We ran r2SCAN on r2SCAN+rVV10 geometries on a surface As atom (bonded to Ga, and to N of the adsorbate; 0.1 Å above the adsorbate-free surface's top heavy atom) beside reacted NF3 (split into FN (on As and Ga) and 2 × F (on Ga)) on pristine GaAs(110) (adsorbed at a surface density of 0.74 × 10¹⁴ per cm²) (remark: other products may be lower) and found that its Q_Bader of As (ground state) is 0.40 e.
When arsenic on the selenium site (As_Se) in zinc selenide (ZnSe) (N↑ − N↓ equivalent to 1 μB at q = 0 and 0 μB at q = -1) is calculated with HSE06 (remark: such energies were too low in their lab check), the vertical emission energy for radiative electron capture at charge state 0 is 1.39 eV, the vertical optical ionization energy, electron to the conduction band, initial charge state -1 is 2.14 eV, the vertical emission energy for recombination of a valence band hole with the defect in charge state -1 is 0.28 eV and the vertical absorption energy for exciting a valence band electron to the defect at charge 0 is 1.03 eV.
When a C atom (in a molecule with no bond to the surface; bonded to 3 H and C; one of 2 alike) of intact adsorbed Hf(MeCp)2Me(OMe) on α-Al2O3 (0001) (hydroxylated, bridging OH: 15.3 nm⁻²) (adsorbed at a surface density of 0.73 × 10¹⁴ per cm²) is calculated with r2SCAN ΔSCF on r2SCAN+rVV10 geometries (remark: not checked against measurements), the core-level C 1s binding-energy shift (relative to C bonded to 3 H and C in gaseous Hf(MeCp)2Me(OMe)) is -1.01 eV, the initial-state part of the C 1s shift (relative to C bonded to 3 H and C in gaseous Hf(MeCp)2Me(OMe)) is -0.25 eV and the final-state (screening) part of the C 1s shift (relative to C bonded to 3 H and C in gaseous Hf(MeCp)2Me(OMe)) is -0.76 eV.
We ran rev-vdW-DF2 on the PtSSe/PtS2 heterobilayer (PtSSe on top, ordered S-Pt-Se from the bottom) under interlayer sliding from AbC AbC to AbC BcA stacking (registry given bottom first, anions in caps, strained to a shared lattice constant a) (remark: not checked against measurements; sensitive to the choice of valence shells) and found that its interlayer binding energy, AbC AbC stacking is 24.49 meV/Å^2, its interlayer sliding barrier out of the AbC AbC stacking is 72.03 meV per unit cell, its sliding barrier per unit area out of AbC AbC stacking is 6.472 meV/Å^2, its interlayer sliding barrier out of the AbC BcA stacking is 6.25 meV per unit cell and its maximum interlayer shear stress for sliding out of AbC AbC stacking is 1480 MPa.
We ran HISS on bismuth on the yttrium site (Bi_Y) in cubic yttrium oxide [Ia-3, No. 206] (6-fold O-coordinated Y site, mean distance 2.28 Å, total magnetic moment 1 μB for q = +1 and 0 μB for q = 0) (remark: one charge is never the lowest (negative U); the host also self-traps holes; such values missed their lab check) and found that its vertical emission energy for recombination of a valence band hole with the defect in charge state 0 is 1.05 eV and its vertical absorption energy for exciting a valence band electron to the defect at charge +1 is 3.37 eV.
We ran r2SCAN on rescaled PBEsol geometries on a free-standing 1 nm diameter [100] nanowire of Co [Fm-3m] (26 atoms per repeat) (remark: not checked against measurements) and found that its per-atom excess energy E_exc vs. bulk (0 K) is 0.751 eV/atom and its effective surface energy γ_eff at 0 K (excess energy per nominal area) is 2.80 J/m².
We ran r2SCAN on WC [P-6m2] (WC-type structure, under a constant hydrostatic tension of 2 GPa, in shear on (0001) along [1-100], other stresses relaxed, stress and strain counted from the hydrostatic state) and found that its smallest tungsten–carbon separation at maximum stress between atoms that were neighbours at zero strain is 2.08 Å and its max. W-C interatomic distance at max. stress (zero-strain neighbor list) is 2.49 Å.
When Ag migration by the vacancy mechanism in Pd2Si [P-62m] (on Pd's site, paired with a vacancy of Pd) is calculated with RPBE on r2SCAN geometries (remark: the same calculation in r2SCAN missed its lab check), the Ea for diffusion at constant cv is 1.09 eV.
We ran r2SCAN+rVV10//rev-vdW-DF2 on the reaction CH3CH(CH3)OH* → CH3CH(CH3)O* + H* on Ir(111) precovered with 1.9 hfac per nm² (1.61 nm² cell, hfac: hexafluoroacetylacetonate) (remark: the same calculation in rev-vdW-DF2 missed its lab check on clean surfaces' barriers; the clean surface's cell may differ in width) and found that its coverage-induced shift of the transition-state energy from its clean-surface value, both relative to the gas phase is -0.01 eV.
When one impact of a neutral 5 eV Cl atom on Si(100)-(2×1), with one F on each dimer atom (incident along the normal, aimed at a point 0.1 Å from the highest Si atom, on a line that passes 0.59 Å from F 1.5 Å above the top and 0.10 Å from Si at the top, slab at 0 K) is calculated with r2SCAN (remark: not checked against measurements; one trajectory, not a mean), the post-impact energy change, relaxed slab holding the Cl plus departed species at rest, referenced to the pristine slab plus free projectile is -2.06 eV.
We ran RPBE on rescaled r2SCAN geometries on cleavage along a (001) plane doped with Co at Mo sites in molybdenum disilicide (MoSi2) [I4/mmm, No. 139] (C11b, Co areal density 2.44 atoms/nm², i.e. 1 per 4 primitive cells of the cleavage plane, no net charge, cleavage between layers separated by 1.33 Å, symmetric Si termination) (remark: not checked against measurements; may be of another magnetic state) and found that its relaxed ΔW_sep per Co atom (bulk-to-surface E_seg, negative if embrittling) is -1.58 eV, its relative shift of the relaxed separation work from the pure-crystal value is -13.9 % and its Griffith work of fracture after relaxation (both fracture surfaces together) is 3.74 J/m².
We ran r2SCAN+rVV10 with HSE06 band edges on interstitial Ta in Ge4SeS3 [P-1] (an ordered alloy) (remark: a lower state may be missing; spin-orbit coupling matters here, and is left out; less sure for a partly filled d or f shell; a charge may not be stable; an unsure finite-size correction) and found that its (4+/5+) defect level above the top of the valence band is 0.06 eV and its (4+/5+) defect level below the bottom of the conduction band is 1.55 eV.
We ran PBEsol on an isolated tantalum adatom on the (111) surface of copper subjected to 3% tensile biaxial strain (remark: the same calculation in r2SCAN+rVV10 missed its lab check on metal adatoms) and found that its adatom binding energy relative to the free atom (negative = bound) is -4.623 eV.
We ran rev-vdW-DF2 on an adlayer of cod on Al/Cu-terminated η2-CuAl(001) (axes b < c < a) (1.48 nm² cell, cod: 1,5-cyclooctadiene) (remark: not checked against measurements; at best metastable in rev-vdW-DF2; a forced packing, past saturation) and found that its mean adsorption energy (per adsorbate, negative for favorable adsorption) at a surface density of 4.7 nm⁻² is 1.13 eV.
We ran LAK on r2SCAN geometries on an O atom (bonded to 1 Ga and 2 Zn; 3.10 Å from the defect) at an O vacancy (charge +2; the missing O was bonded to 3 Ga; nearest metals Ga at 2.0 Å, Ga at 2.5 Å, Ga at 3.1 Å, Ga at 3.5 Å and Ga at 3.5 Å) in amorphous Ga-Zn mixed oxide with a molar Ga-to-Zn ratio of 2:1 (remark: such values missed their lab check; a learned potential made the glass) and found that its NQCC C_Q for ¹⁷O is -4.06 MHz.
We ran r2SCAN on Si diffusion along the Σ19 (116)[1-10] symmetric tilt grain boundary in bcc W (remark: this method missed its lab check) and found that its Si_W–V_W pair migration barrier along [1-10] is 1.58 eV, its Si_W–V_W pair migration barrier along [33-1] is 3.73 eV and its silicon interstitial or interstitialcy migration barrier in the [1-10] direction is 1.18 eV.
We ran r2SCAN+rVV10 on the band of the rock of CH3 bonded to Si (the higher in wavenumber of 2 such; 3 modes per cell) at the reacting site after the step O-H* + SiMe3(NMe2) → O-SiMe3* + HNMe2 on hydroxylated monoclinic ZrO2(-111), with 4.5 bridging OH per nm² (1.3 nm² cell) (remark: the product may have lower forms) and found that its proportion of the band due to the named motion is 71 %.
We ran HSE06 on tin on the aluminum site (Sn_Al) in aluminum nitride (AlN) (charge 0, spin 1/2, about Cs symmetry, nucleus: N with 3 Al at 1.89 to 1.91 Å and 1 Sn at 2.10 Å, 2.1 Å from the atom with the most spin) (remark: this charge is never the stable one) and found that its isotropic hyperfine parameter A_iso of ¹⁴N is 11.5 MHz, its ¹⁴N dipolar HFCC A_dip (A∥ = A_iso + 2A_dip) is 0.72 MHz, its e²Qq/h (¹⁴N) is 1.48 MHz, its EFG asymmetry (Vxx − Vyy)/Vzz is 0.01, its local spin population from Voronoi analysis is 0.013 electrons and its net s-electron spin within the atom's projector augmented-wave sphere is 0.004 electrons.
When boron on the magnesium site (B_Mg) in MgZn7Se8 (magnesium zinc selenide) [F-43m, No. 216] (alloy with ordered site occupancies, growth conditions best suited to forming the defect, μ_B − μ_B(elemental) = -0.17 eV, μ_Mg − μ_Mg(elemental) = -2.64 eV) is calculated with r2SCAN with HSE06 band edges + a hydrogenic model with r2SCAN's band mass (remark: not checked against measurements), the E_form at the VBM (q = 0) is 2.27 eV.
We ran G0W0@ωB97X-D3(BJ)//ωB97X-D3(BJ) on gaseous SiMe2Br (name: bromodimethylsilicon) (remark: not checked against measurements) and found that its binding energy of occupied level 1 counted down from the HOMO, degenerate levels counted once is 8.1 eV, its binding energy of occupied level 2 counted down from the HOMO, degenerate levels counted once is 10.5 eV, its binding energy of occupied level 3 counted down from the HOMO, degenerate levels counted once is 10.8 eV, its binding energy of occupied level 4 counted down from the HOMO, degenerate levels counted once is 11.1 eV, its binding energy of occupied level 5 counted down from the HOMO, degenerate levels counted once is 11.9 eV and its binding energy of occupied level 6 counted down from the HOMO, degenerate levels counted once is 12.0 eV.
When the reactant complex of the gas-phase protolysis MoO2F2 + HN(CH3)2 → MoO2(N(CH3)2)F + HF (multiplicity = 1) is calculated with ωB97X-D3(BJ), the distance between the H and F atoms that become bonded in the reaction is 2.47 Å and the Mayer bond order of the H–F bond formed in the reaction is 0.00.
We ran r2SCAN on HSE06 geometries on the yttrium-carbon pair (Y_Hf–C_O) in HZO (HfZrO4) [Pc, No. 7] (polar orthorhombic phase, Hf and Zr in alternate (001) planes, charge 0, spin 1/2, on the O site with 2 Hf and 2 Zr at a mean 2.19 Å, about C1 symmetry, nucleus: Zr with 7 O at 1.99 to 2.28 Å, 4.54 Å from the atom with the most spin) (remark: this charge is never the stable one; the sign means little, as η is near 1) and found that its ⁹¹Zr quadrupole coupling constant CQ is -29.6 MHz.
When the reaction Ru(EtCp)2* → Ru(cyclo[C(CHCH3)CHCHCHCH])(EtCp)* + H* on Ru(10-11) is calculated with harmonic transition-state theory on RPBE//rev-vdW-DF2 (remark: an adsorbate's ring lies on the surface, and has nearly left its metal), the log10 of the reverse rate constant in s⁻¹ at 300 °C, per site at unit coverages is -6.1.
When the reaction Cu(P(CH3)3)(acac)* → Cu(P(CH3)3)* + acac* on Al/Cu-terminated θ-CuAl2(101) (acac: acetylacetonate) is calculated with harmonic transition-state theory on optB88-vdW//rev-vdW-DF2 (remark: the same calculation in rev-vdW-DF2 missed its lab check on barriers; no saddle, as the path falls straight to the products), the lg(k_fwd/s⁻¹) at 200 °C is 11.3, the lg(k_fwd/s⁻¹) at 300 °C is 11.4, the lg(k_fwd/s⁻¹) at 400 °C is 11.5, the log10 of the reverse rate constant in s⁻¹ at 300 °C, per site at unit coverages is 2.3 and the log10 of the reactive sticking probability at 300 °C is 0.0.